DFT results

The etch step (*Si)2(*SiCl)SiCl → the surface without it + SiCl2(g) (SiCl2 leaving, with its neighbour's Cl; doped with P; P in place of a subsurface Si, two bonds from the site) on Si(100)-(2×1), with one Cl on each dimer atom (1.18 nm² cell) was studied in RPBE//r²SCAN+rVV10 (remark: r2SCAN+rVV10 missed its lab check on barriers; a state is metallic, and so sensitive to the k-mesh; for the first to leave a perfect terrace; for very heavy doping, and the dopant's effect is uncertain by about 0.1 eV; the saddle covers only part of the step), where its ΔE‡ equals 3.59 eV and its overall activation barrier including desorption (largest uphill energy difference from any state to a later one) equals 3.59 eV.
a short-circuited capacitor of tetragonal P4mm PbTiO3(001) with Co-terminated CoAl(001) electrodes (16-cation-plane film, TiO2-terminated at the bottom and PbO-terminated at the top, CoAl (CsCl type) strained to the film in-plane lattice, sharp interfaces, single domain, polarization down, away from the top electrode) was studied in r²SCAN+rVV10 (remark: not checked against measurements; sensitive to spin; carriers spilled into the film in r2SCAN+rVV10, so barriers and fields reflect a pinned band edge, not the interface), where its out-of-plane electric field Ez inside the film (negative if antiparallel to P) equals -3.1 MV/cm.
Within HISS, Mg on Ga's site with added H near the interface of Si3N4 on the polar faces of GaN (in the GaN, 0.9 Å away from interface 1 with Si3N4, gallium face (0001)) (remark: one site in one model; its depth differs with its charge; not checked against measurements) is found to have a detachment energy of hydrogen as a free atom, with the charge state staying at 0 of 4.83 eV, a binding energy with respect to free atomic hydrogen (positive if favorable) for a Fermi level at the GaN valence band edge of 4.83 eV, a H binding energy relative to the gas-phase atom (positive when bound, EF midway between the VBM and CBM of GaN) of 4.19 eV and a binding energy with respect to free atomic hydrogen for a Fermi level at the GaN conduction-band edge (positive means favourable) of 2.16 eV.
Within ωB97M-V/SMD//B3LYP-D4, the aqueous cleavage of the Si-H bond of SiH2(NH2)-H (a cluster model of hydrogen-rich nitride or polysilazane) by OH⁻ (3 further explicit waters, etchant at 1 mol/L, associative path) (remark: this method missed its lab check) is found to have an effective activation Gibbs energy at 25 °C (maximum rise above the lowest preceding minimum, reactants included) of 45.0 kJ mol⁻¹, a log10 k (Eyring, per bond, k in s⁻¹, 25 °C, 1 M etchant) of 4.9 and a base-10 logarithm of the second-order rate constant per bond in L/(mol·s) from the Eyring equation at 25 °C and infinite dilution of 4.9.
A Si atom (in C3H9Si; bonded to 3 C, and to O of the surface) of reacted SiMe3Cl (split into C3H9Si (on O) and Cl (on Hf)) on clean amorphous HfO2 (areal coverage of 0.84 per square nanometer) was studied in r²SCAN ΔSCF on r²SCAN+rVV10 geometries (remark: its lab check passed, but had no case like this; one small patch, and a learned potential made the glass; other products may be lower), where its EB(Si 2p3/2) (adsorbate-free surface E_vac = 0, calibrated to one experimental line) equals 105.96 eV.
A C atom (in C8H21N2Si; bonded to N and 3 C; one of 2 alike) of reacted SiH2(NHtBu)2 (split into C8H21N2Si (on Mo) and H (on Mo)) on bare Mo(110) (coverage 0.65 per nm²) was studied in r²SCAN ΔSCF on r²SCAN+rVV10 geometries (remark: not checked against measurements; other products may be lower), where its core-level C 1s binding-energy shift (relative to C bonded to N and 3 C in gaseous SiH2(NHtBu)2, after adding the adsorbate-free surface's work function) equals -0.44 eV, its initial-state part of the C 1s shift (relative to C bonded to N and 3 C in gaseous SiH2(NHtBu)2, after adding the adsorbate-free surface's work function) equals 1.47 eV and its final-state (screening) part of the C 1s shift (relative to C bonded to N and 3 C in gaseous SiH2(NHtBu)2, after adding the adsorbate-free surface's work function) equals -1.91 eV.
Within TASK, the O interstitial near the amorphous HfO2/monolayer WS2 interface (0.1 Å into the monolayer WS2 from interface 1, bonded to 1 S at charge 0, bonded to 1 H + 1 Hf at charge -2) (remark: one site in one model; a metastable level in HSE06; the defect moves or rebonds away from this site; the same calculation in HSE06 missed its lab check) is found to have a -1/-2 transition energy above the valence-band top of single-layer WS2 of 0.15 eV.
InAlP2 (P-4m2) containing 1.4×10²¹ Si atoms/cm³ in place of 12.5% of the Al atoms (neutral dopants arranged periodically in an ordered alloy, fixed undoped r2SCAN cell, without spin-orbit interaction) was studied in HSE06 on r²SCAN geometries (remark: not checked against measurements), where its band velocity at the Fermi surface normalized to the undoped band's (corrected for the dopant array's band folding) equals 0.96, its spectral weight of the unfolded band at the Fermi surface equals 91 %, its Si band character at EF equals 7.5 % and its pre-doping band weight on the replaced atom at EF equals 2.6 %.
An O atom (neighbours Ga at 1.77 Å (which has 4 O), Zn at 1.94 Å (4 O), In at 2.15 Å (5 O); 1.8 Å from the defect) at an O vacancy (charge +2; the missing O was bonded to 1 In, 1 Ga and 1 Zn; nearest metals Ga at 2.2 Å, In at 2.3 Å, Zn at 2.3 Å, Zn at 2.7 Å and Zn at 3.2 Å) in amorphous InGaZnO4 generated with a cooling rate of 3 K/ps (broadened by 1 eV, energy scale aligned to the experimental peak of ZnO) was studied in r²SCAN with a full core hole (remark: not checked against measurements; a learned potential made the glass), where its O K-edge XAS peak cross-section (1st of 4 peaks) equals 1.06 Mb, its maximum cross-section σ_max of O K-edge absorption peak 2 of 4 equals 0.65 Mb, its O K-edge NEXAFS cross section at the 3rd of 4 maxima equals 0.61 Mb and its O K-edge XAS intensity at the top of peak 4 of 4 (as a cross section) equals 0.47 Mb.
Within HSE06 on r²SCAN geometries, a Zn atom (bonded to 3 O; to 4 O without the defect; 2.51 Å from the defect) at an O vacancy holding one H (charge +1; as H on metal; the missing O was bonded to 1 Ga and 2 Zn; nearest metals Ga at 1.9 Å, Zn at 1.9 Å, Zn at 2.5 Å, Ga at 3.3 Å and Zn at 3.4 Å) in a-InGaZnO (In:Ga:Zn = 1:1:2) (remark: such values missed their lab check; a learned potential made the glass) is found to have an electric quadrupole interaction constant C_Q(⁶⁷Zn) of 52.4 MHz.
Within hybrid DFT (HSE06), Cr on the Si site in Si2N2O (disilicon dinitride oxide) [Cmc21] (charge -1, spin 3/2, about C1 symmetry, nucleus: Cr with 1 O at 1.84 Å and 3 N at 1.91 to 1.92 Å, part of the defect and with the most spin) (remark: transition-metal guests' couplings missed their lab check; the orbital term is left out, and may be large) is found to have a ⁵³Cr isotropic hyperfine parameter a of 24.3 MHz and a ⁵³Cr dipolar hyperfine coupling A_dip (A∥ = A_iso + 2A_dip) of -3.55 MHz.
Within LDA on r²SCAN+rVV10 geometries, an isolated slab with 6 metal-atom layers built from bulk antipolar Pbca Hf0.5Zr0.5O2 in the (001) orientation (indexed with a 10.0 × 5.2 × 5.1 Å unit cell, Hf and Zr alternating plane by plane, unpassivated faces, 1 Sr at Hf sites plus 1 vacant O site per 53 Å² cell, dopants in the next-to-outermost cation layer) (remark: the same calculation in r2SCAN+rVV10 missed its lab check; includes a lasting rearrangement of the host; the doped film is only metastable with the dopants in the middle; includes a rearrangement of a face with the dopants in the middle) is found to have a segregation energy relative to the film centre, negative if favourable of -1.115 eV per Sr.
Within transition-state theory with Eckart tunneling on r²SCAN-D4//ωB97X-D3(BJ), the protonolysis reaction Sn(CH3)2F2(g) + HF(g) → Sn(CH3)F3(g) + CH4(g) (remark: the same calculation in ωB97M-V missed its lab check on rates) is found to have a log10 k at 100 °C (high-pressure limit, k in cm³ molecule⁻¹ s⁻¹) of -23.3, a log10 k at 200 °C (high-pressure limit, k in cm³ molecule⁻¹ s⁻¹) of -21.1, a log10 k at 300 °C (high-pressure limit, k in cm³ molecule⁻¹ s⁻¹) of -19.7 and a log10 k at 400 °C (high-pressure limit, k in cm³ molecule⁻¹ s⁻¹) of -18.7.
Within r²SCAN with HSE06 band edges, Gd on the B site in cubic boron phosphide (remark: not converged with the cell's size; 4f levels left out) is found to have a (+/0) CTL above the VBM of 0.50 eV and a (+/0) CTL below the CBM of 1.46 eV.
One impact of a neutral 25 eV Kr atom on uncovered TiN(100) substrate (along the surface normal, targeted 0.1 Å off the highest Ti atom, path 0.10 Å from Ti (0.2 Å deep) and 0.10 Å from N (2.2 Å deep), 0 K slab, depth zero at the host's highest atom, positive downward) was studied in r²SCAN molecular dynamics (remark: one trajectory, not a mean), where its Ek(slab) after 77.2 fs equals 7.18 eV, its Ek(slab) after 110.7 fs equals 9.41 eV, its Ek(slab) after 131.1 fs equals 7.33 eV, its Ek(slab) after 148 fs equals 8.87 eV, its Ek(slab) after 185.3 fs equals 6.15 eV and its Ek(slab) after 202.2 fs equals 6.02 eV.
Within transition-state theory on PBEsol, a single Rh adatom at an A step (with a square microfacet) of Zn(0001) (remark: the same calculation in r2SCAN+rVV10 missed its lab check on barriers; a lower site may have been missed; the adatom is metastable, as it's lower once it enters or rearranges the surface; the adatom is partly embedded, or the surface buckles under it; the prefactor is assumed, and may be tenfold off; only a scale, as the barrier is under 3 kT) is found to have a per-path rate constant for hopping along the foot of the step at 25 °C of 2.9e+12 s⁻¹, a per-path rate constant for hopping along the foot of the step at 100 °C of 4.2e+12 s⁻¹, a per-path rate constant for hopping along the foot of the step at 250 °C of 7e+12 s⁻¹ and a per-path rate constant for hopping along the foot of the step at 400 °C of 9.9e+12 s⁻¹.
an N vacancy near the interface of Si2N2O on Si(001) (2.4 Å into the amorphous Si2N2O from interface 1, at a site bonded to 3 Si) was studied in TASK (remark: one site in one model; a metastable level in HSE06; the same calculation in HSE06 missed its lab check), where its 0/-1 CTL with respect to the VBM of Si equals 0.58 eV.
Within DD-PBE0, interstitial H in amorphous In-Hf-Zn oxide (In:Hf:Zn = 3:1:2) (145-atom sample no. 4) (remark: a learned potential made the glass; the activation energy is too high, to judge by measurements on In-Ga-Zn oxides) is found to have a migration energy for long-range transport measured from the global-minimum site, charge state +1 of 1.27 eV.
Within HSE06 on r²SCAN geometries, N_Si at the Si core of the Lomer edge dislocation in SiC (silicon carbide) [F-43m] (Burgers vector 1/2⟨110⟩, line along ⟨110⟩, glide plane (001), core structure: 5/7 ring, one defect per 12.3 Å of line) (remark: the same calculation in r2SCAN missed its lab check in Si; the crystal between the cell's cores is strongly sheared) is found to have a dislocation binding energy for a Fermi level 0.34 eV above the valence band maximum, positive if attractive of 3.06 eV and a dislocation binding energy for a Fermi level 2.18 eV above the valence band maximum, positive if attractive of 2.89 eV.
the reaction Ru(C6H6)(chd)* → Ru(cyclo[CCHCHCHCHCH])(chd)* + H* on Al-terminated RuAl(100) precovered with 22.3 Ru per nm² (1.61 nm² cell, chd: 1,3-cyclohexadiene) was studied in harmonic transition-state theory on RPBE//rev-vdW-DF2 (remark: the surface itself rearranges; an adsorbate's ring lies on the surface, and has nearly left its metal; it may split as it lands; the barrier may be far too high, as the path may not begin at the reactant's lowest pose; the program warned about an electronic state; the search may have missed a lower arrangement of the layer; a lower path, on which other bonds change too, may exist; the barrier may be too low, as DFT didn't follow the whole path; may be too fast, as any rise to the separated fragments isn't counted), where its log₁₀ of the forward rate constant kf (s⁻¹) at 200 °C equals -1.1, its log₁₀ of the forward rate constant kf (s⁻¹) at 300 °C equals 1.4 and its log₁₀ of the forward rate constant kf (s⁻¹) at 400 °C equals 3.1.
The band of the Si-O stretch of OH bonded to Si (mixed with the bend of OH bonded to Si; motion of the slab's own bonds; 8 modes per cell) at the reacting site before the step In-O-H* + HfCl4 → In-O-HfCl3* + HCl (earlier: InMe3 binds at O-H and loses Me as CH4, then H2O replaces the grafted group's Me with OH, releasing CH4 (twice)) on α-cristobalite SiO2(101) with 4.9 single silanols per nm² (1.6 nm² cell) was studied in r²SCAN+rVV10 (remark: such values missed their lab check in r2SCAN+rVV10), where its ω_harm (lowest mode of the band) equals 898 cm⁻¹, its highest harmonic normal-mode frequency within the band equals 988 cm⁻¹, its ω_harm for an E-field along the surface normal equals 937 cm⁻¹ and its harmonic wavenumber for an electric field parallel to the surface equals 942 cm⁻¹.
Within rev-vdW-DF2, the reaction RuCl2(CO)3* → RuCl(CO)3* + Cl* on Ru(0001) precovered with 3.9 Cl per nm² (1.02 nm² cell) (remark: this method missed its lab check on clean surfaces' barriers; the layer rearranges into a higher form than its reference, and a lower one may exist) is found to have an activation barrier relative to the adsorbed reactant of 0.17 eV.
Within optB86b-vdW, monolayer HfSe2 on a polar monolayer of α-In2Se3-type In2Te3 (2×2 on √3×√3 cells, rotated by 30°, the polar layer strained to fit, as the polar layer's dipole switches from away from HfSe2 to toward it) (remark: not checked against measurements; rough, as the gap is nearly or fully closed) is found to have an electrostatic potential step change, top minus bottom vacuum of 1.342 V, a valence-band offset shift Δ[Ev(HfSe2) − Ev(polar layer)] of -0.505 eV, a variation of the conduction band offset (CBO), taken as HfSe2 minus the polar layer of -0.509 eV and a change in the site-averaged electrostatic potential difference (HfSe2 minus polar layer) of 0.503 V.
Within hybrid DFT (HSE06), interstitial Fe in zinc-blende GaAs [F-43m] (charge +2, spin 2, about C3v symmetry, nucleus: As with 4 Ga at 2.51 to 2.52 Å and 1 Fe at 2.61 Å, 2.61 Å from the atom with the most spin) (remark: rough, as it's sensitive to the k-mesh) is found to have a ⁷⁵As NQCC of -6.76 MHz and an EFG asymmetry parameter η of 0.00.
gaseous GaCl2(hmds)⁺ (doublet, cation of: (bis(trimethylsilyl)amido)dichlorogallium) was studied in ωB97X-D3(BJ), where its distance between the central Ga atom and a coordinating Cl atom equals 2.090 Å, its Ga–N separation equals 1.908 Å, its angle Cl-Ga-Cl equals 130 ° and its θ_Cl-Ga-N equals 115 °.
An O atom (bonded to 2 In and 2 Zn; 2.79 Å from the defect) at an O vacancy holding one H (charge -1; as H on metal; the missing O was bonded to 2 In, 1 Ga and 1 Zn; nearest metals Ga at 1.8 Å, In at 2.1 Å, In at 2.2 Å, Zn at 2.2 Å and In at 3.5 Å) in a-InGaZnO (In:Ga:Zn = 5:1:3) was studied in LAK on r²SCAN geometries (remark: such values missed their lab check; a learned potential made the glass; it may ionize in a larger cell; metals trap two of the electrons, and in HSE06 such forms are almost never as stable as charge +1), where its ¹⁷O C_Q equals 3.87 MHz.
O absorbed at a subsurface interstitial site of the Mo/Si-terminated tetragonal MoSi2(110) surface (1.9 oxygen atoms per nm², in the most stable of the sites lying 2.15 to 4.3 Å under the surface) was studied in RPBE on rescaled rev-vdW-DF2 geometries (remark: the same calculation in rev-vdW-DF2 missed its lab check on pure metals), where its oxygen absorption energy from H2O gas with release of H2 gas (positive = endothermic) equals 3.42 eV and its energy relative to the adsorbed state O* equals 4.08 eV.
(Be, Si) co-doped layered hexagonal AlN with 16.7% Be and 16.7% Si on the cation sites, layers held flat (fully relaxed, single Al32Be8Si8N48 SQS) was studied in DFT (LDA) (remark: the same calculation in HSE06 missed its lab check), where its calculated VBM–CBM gap (counting any defect levels) equals 2.80 eV.
the decomposition of surface-bound Al(CH2CHCH2)(C2H5) to surface-bound Al(C2H5) and CH2CHCH2 on aluminum-terminated Ni2Al3(10-11) was studied in r²SCAN+rVV10//rev-vdW-DF2 (remark: the same calculation in rev-vdW-DF2 missed its lab check; the saddle has no imaginary mode on a rigid slab), where its activation barrier relative to the adsorbed reactant equals 0.10 eV.
Within r²SCAN on HSE06 geometries, O on N's site next to Zn on Al's site in wurtzite AlN [P63mc] (charge +1, spin 1/2, about Cs symmetry) is found to have a total spin-up minus spin-down population of the Al atoms of 0.00 electrons, a total spin-up minus spin-down population of the N atoms of 0.94 electrons, a total spin-up minus spin-down population of the O atoms of 0.00 electrons and a total spin-up minus spin-down population of the Zn atoms of 0.06 electrons.
Within ωB97M-V/SMD//B3LYP-D4, the aqueous cleavage of the Si-O bond of Si(OSi(OH)3)F2-OSi(OH)3 (a cluster model of SiO2) by water (helped by H3PO4) (3 additional explicit water molecules, 1 M etchant, associative mechanism) (remark: this method missed its lab check) is found to have an effective activation Gibbs energy at 25 °C (maximum rise above the lowest preceding minimum, reactants included) of 52.5 kJ mol⁻¹, a log10 k (Eyring, per bond, k in s⁻¹, 25 °C, 1 M etchant) of 3.6 and a base-10 logarithm of the second-order rate constant per bond in L/(mol·s) from the Eyring equation at 25 °C and infinite dilution of 3.6.
An ordered monolayer of the carboxylic acid C19H38O2 (R-COOH → RCOO* + H*, R = octadecyl, H* on a surface anion) on adsorbate-free β-phase Ga2O3(010) (4.37 molecules/nm², 3 per cell) was studied in BEEF-vdW on rev-vdW-DF2 geometries (remark: this kind of calculation missed its lab check; such changes were mostly too negative), where its Φ_coated − Φ_uncoated (step in E_vac at zero band bending) equals -1.01 eV.